{"formula": "Ca2Pt3Y", "sg": "Cmmm", "xc": "r2SCAN", "mean atoms-in-molecules (AIM) basin volume for Ca [Å^3]": 12.7, "mean atoms-in-molecules (AIM) basin volume for Y [Å^3]": 14.0, "mean atoms-in-molecules (AIM) basin volume for Pt [Å^3]": 28.8}
{"formula": "CuRh2Sr4Zn", "sg": "P-6m2", "xc": "r²SCAN+rVV10", "mean atoms-in-molecules (AIM) basin volume for Sr [Å^3]": 35.2, "mean atoms-in-molecules (AIM) basin volume for Rh [Å^3]": 33.1, "mean atoms-in-molecules (AIM) basin volume for Cu [Å^3]": 21.7, "mean atoms-in-molecules (AIM) basin volume for Zn [Å^3]": 21.8}
{"formula": "BaZr2Bi2", "sg": "I4/mmm", "xc": "r²SCAN+rVV10", "mean atoms-in-molecules (AIM) basin volume for Ba [Å^3]": 29.2, "mean atoms-in-molecules (AIM) basin volume for Zr [Å^3]": 21.6, "mean atoms-in-molecules (AIM) basin volume for Bi [Å^3]": 41.9}
{"formula": "D023 TiAl3", "sg": "I4/mmm", "xc": "r2SCAN", "mean atoms-in-molecules (AIM) basin volume for Ti [Å^3]": 12.2, "mean atoms-in-molecules (AIM) basin volume for Al [Å^3]": 16.7}
{"formula": "B2Nb2Ru5Ta", "sg": "P4/mbm", "xc": "r2SCAN", "mean atoms-in-molecules (AIM) basin volume for Ta [Å^3]": 12.5, "mean atoms-in-molecules (AIM) basin volume for Nb [Å^3]": 13.1, "mean atoms-in-molecules (AIM) basin volume for Ru [Å^3]": 15.9, "mean atoms-in-molecules (AIM) basin volume for B [Å^3]": 7.3}
{"formula": "Bi11Co2O20", "sg": "P1", "xc": "r²SCAN+U", "mean atoms-in-molecules (AIM) basin volume for Bi [Å^3]": 20.2, "mean atoms-in-molecules (AIM) basin volume for Co [Å^3]": 9.7, "mean atoms-in-molecules (AIM) basin volume for O [Å^3]": 14.4}
{"formula": "HgGeAsBr", "sg": "P3m1", "xc": "r²SCAN+rVV10", "mean atoms-in-molecules (AIM) basin volume for Hg [Å^3]": 26.8, "mean atoms-in-molecules (AIM) basin volume for Ge [Å^3]": 19.9, "mean atoms-in-molecules (AIM) basin volume for As [Å^3]": 28.8, "mean atoms-in-molecules (AIM) basin volume for Br [Å^3]": 31.6}
{"formula": "HfNb2As", "sg": "Cmcm", "xc": "r2SCAN", "mean atoms-in-molecules (AIM) basin volume for Hf [Å^3]": 16.4, "mean atoms-in-molecules (AIM) basin volume for Nb [Å^3]": 18.5, "mean atoms-in-molecules (AIM) basin volume for As [Å^3]": 20.0}